DFT results

Crystal  Case  Functional  Remark  Ground-state QTAIM charge of Ru [e]  Ru Bader charge (core-hole state, incl. hole charge) [e]  Spread of initial-state Ru 3d5/2 binding-energy shifts over like sites (maximum minus minimum) [eV]
uncovered (0001) face of ruthenium  surface Ru atom (bonded to 9 Ru, and to Cl and W of the adsorbate; 0.1 Å above the adsorbate-free surface's top heavy atom; one of 2 alike) beside the adsorbed product of the step WCl5 → WCl4* + Cl*, surface coverage 0.99 nm⁻²  r2SCAN on r2SCAN+rVV10 geometries  the product may have lower forms  0.02  -0.26  0.12